crystal; space group; system; experiment; theory; remark; result
Gd2O3; -; slab cut parallel to the (11-20) plane, about 7 Å thick, with La for the outermost Gd; -; PBEsol; -; "mean nearest-neighbour distance 2.262 Å; height difference Δz between the highest and lowest atoms 5.836 Å; substituent–host nearest-neighbor distance in the film 2.199 Å"
orthorhombic CuGeO3; -; Mg dopant on a Cu site (Mg_Cu), 25% Mg; -; r²SCAN+D3(BJ); not the ground state; "total spin moment m_s of the cell 3 μ_B; largest atomic spin magnetic moment 0.717 μ_B"
LiFeSi2O6; C2/c; (110) surface, 12.6 Å film; -; r2SCAN; not the ground state; conduction band minimum below the vacuum level 5.47 eV
CaZrSiGeO7; P1; -; -; rigid-ion Morse (force field); -; bulk modulus B_0 155 GPa
Pd8Al2Sb(110) slab; C2/m; 11.6 Å film; -; PBEsol; -; density of states within about 0.2 eV of the Fermi energy 0.404 states/eV per atom
Ge8SeS3Te4; -; isolated sheet; -; rMS-RPBEl; doubtful; conduction band minimum below the vacuum level 3.35 eV
CdHg4Te5; I-4m2; -; -; r2SCAN; -; average volume per atom 35.5 Å³/atom
Sb4Se3Te3; Immm; (010) surface, 6.0 Å film; bulk Sb2Se1.5Te1.5 (alloy): optical gap = 0.09 eV (optical properties); HSE06; -; calculated E_gap 0.00 eV
CaCr2Se4; P2/m; -; -; HSE06; -; "calculated maximum gap around the Fermi energy 1.012 eV; calculated occupied-unoccupied gap 1.012 eV; largest atomic spin magnetic moment 3.184 μ_B"
UAs; Pm-3m; (110) surface, 7.3 Å film; -; HSEsol; -; WF 3.95 eV
Y3Ru2Ni; P4/mmm; neutral Y vacancy (V_Y) (14-fold site), 24-atom cell; -; r²SCAN+rVV10; -; density of states within about 0.4 eV of the Fermi energy 0.762 states/eV per atom
ScBiSb2Se6; -; isolated sheet; -; PBEsol; doubtful; ionization energy 5.23 eV